C$_{4}$H$_{12}$Cl$_{2}$PtS$_{2}$ in P2$_{1}$/c (at 1.5 GPa) was studied in vdW-DF-C09 (remark: doubtful), where its mean electron mass equals 1.51 m_e.